First-principles data

Calculations on LaNiZnGe2 [P4/nmm] with r2SCAN yield a distance between the nearest nickel and germanium atoms of 2.38 angstrom, a distance between the nearest zinc and germanium atoms of 2.61 angstrom and a distance between the nearest lanthanum and germanium atoms of 3.19 angstrom. With r2SCAN, we obtain for Mg₂In₂Sn [No. 15] a distance between the nearest magnesium and indium atoms of 2.95 angstrom and a distance between the nearest magnesium and tin atoms of 3.00 angstrom. With r2SCAN, we obtain for CsCl-type CaTl a distance between the nearest calcium and thallium atoms of 3.34 angstrom. With r2SCAN, we obtain for Co2Ni7 [P-31m] a Ni–Ni nearest-neighbor distance of 2.45 angstrom, a Co–Co nearest-neighbor distance of 2.46 angstrom and a distance between the nearest cobalt and nickel atoms of 2.46 angstrom. Calculations on SrNi₂Ga₅ [No. 71] with r2SCAN yield a distance between the nearest nickel and gallium atoms of 2.27 angstrom and a distance between the nearest strontium and nickel atoms of 3.33 angstrom. Calculations on SrWON₂ [No. 1] with r2SCAN yield a distance between the nearest tungsten and nitrogen atoms of 1.79 angstrom, a distance between the nearest tungsten and oxygen atoms of 1.92 angstrom, a distance between the nearest strontium and oxygen atoms of 2.49 angstrom and a distance between the nearest strontium and nitrogen atoms of 2.62 angstrom. Calculations on MgZrMoO₆ [No. 102] with r2SCAN yield a distance between the nearest molybdenum and oxygen atoms of 1.90 angstrom, a distance between the nearest zirconium and oxygen atoms of 2.07 angstrom and a distance between the nearest magnesium and oxygen atoms of 2.08 angstrom. Calculations on Ra₃SrSe₄ [No. 65] with r2SCAN+rVV10 yield a distance between the nearest strontium and selenium atoms of 3.24 angstrom and a distance between the nearest radium and selenium atoms of 3.34 angstrom. With r2SCAN, we obtain for Gd2CI [P63/mmc] a distance between the nearest gadolinium and carbon atoms of 2.54 angstrom and a distance between the nearest gadolinium and iodine atoms of 3.31 angstrom. With r2SCAN+U, we obtain for Cs₂Ce₃Br₈ [No. 2] a distance between the nearest cerium and bromine atoms of 3.00 angstrom and a distance between the nearest cesium and bromine atoms of 3.49 angstrom. With r2SCAN, we obtain for CaThB₈ [No. 65] a B–B nearest-neighbor distance of 1.67 angstrom, a distance between the nearest calcium and boron atoms of 2.75 angstrom and a distance between the nearest thorium and boron atoms of 2.78 angstrom. With r2SCAN, we obtain for YNiGa₃Ge [No. 107] a distance between the nearest nickel and germanium atoms of 2.25 angstrom, a distance between the nearest nickel and gallium atoms of 2.32 angstrom and a distance between the nearest yttrium and germanium atoms of 2.95 angstrom. With r2SCAN, we obtain for Ti₆WAl₅ [No. 65] a distance between the nearest titanium and aluminum atoms of 2.72 angstrom and a distance between the nearest titanium and tungsten atoms of 2.73 angstrom. With r2SCAN, we obtain for Hf3Pd2Zn4 [C2/m] a Zn–Zn nearest-neighbor distance of 2.53 angstrom, a distance between the nearest palladium and zinc atoms of 2.59 angstrom and a Hf–Hf nearest-neighbor distance of 2.86 angstrom. Calculations on KMgFe₂Cl₈ [No. 12] with r2SCAN+U+rVV10 yield a distance between the nearest iron and chlorine atoms of 2.21 angstrom, a distance between the nearest magnesium and chlorine atoms of 2.47 angstrom and a distance between the nearest potassium and chlorine atoms of 3.16 angstrom. With r2SCAN, we obtain for CaGd₂S₂F₄ [No. 139] a distance between the nearest calcium and fluorine atoms of 2.34 angstrom, a distance between the nearest gadolinium and fluorine atoms of 2.49 angstrom and a distance between the nearest gadolinium and sulfur atoms of 2.85 angstrom. With r2SCAN, we obtain for Ca₂SnBiN [No. 123] a distance between the nearest tin and nitrogen atoms of 2.35 angstrom, a distance between the nearest calcium and nitrogen atoms of 2.48 angstrom and a distance between the nearest calcium and bismuth atoms of 3.41 angstrom. Calculations on RbKCuF₆ [No. 149] with r2SCAN yield a distance between the nearest copper and fluorine atoms of 1.83 angstrom, a distance between the nearest potassium and fluorine atoms of 2.59 angstrom and a distance between the nearest rubidium and fluorine atoms of 2.85 angstrom. Calculations on SrBiAs [No. 63] with r2SCAN+rVV10 yield an As–As nearest-neighbor distance of 2.57 angstrom, a Bi–Bi nearest-neighbor distance of 3.15 angstrom and a distance between the nearest strontium and arsenic atoms of 3.32 angstrom. With r2SCAN+rVV10, we obtain for CuInSiTe₄ [No. 82] a distance between the nearest silicon and tellurium atoms of 2.53 angstrom, a distance between the nearest copper and tellurium atoms of 2.57 angstrom and a distance between the nearest indium and tellurium atoms of 2.81 angstrom. Calculations on Cu₃Co₉O₁₆ [No. 8] with r2SCAN+U yield a distance between the nearest cobalt and oxygen atoms of 1.89 angstrom and a distance between the nearest copper and oxygen atoms of 1.89 angstrom. With r2SCAN, we obtain for Ba₂ZnTcO₆ [No. 225] a distance between the nearest technetium and oxygen atoms of 1.92 angstrom, a distance between the nearest zinc and oxygen atoms of 2.12 angstrom and a distance between the nearest barium and oxygen atoms of 2.86 angstrom. With r2SCAN+rVV10, we obtain for AgPuBr₅ [No. 15] a distance between the nearest silver and bromine atoms of 2.61 angstrom and a distance between the nearest plutonium and bromine atoms of 2.70 angstrom. With r2SCAN, we obtain for Y₈Mg [No. 69] an Y–Y nearest-neighbor distance of 3.51 angstrom and a distance between the nearest yttrium and magnesium atoms of 3.54 angstrom.